Simulation summary

| crystal | system | theory | remark | ¹⁷O quadrupolar coupling constant C_Q [MHz] |
|---|---|---|---|---|
| amorphous InGaZnO4 of low density (4.75 g/cm³) | O atom (bonded to 1 In and 2 Ga; 3.86 Å from the defect) at interstitial H (charge +1; as a hydroxyl; nearest metals Ga at 2.5 Å, Ga at 2.5 Å, Zn at 2.6 Å, In at 2.9 Å and In at 3.2 Å) | LAK on r2SCAN geometries | such values missed their lab check; a learned potential made the glass; the structure isn't a minimum in HSE06 | 4.87 |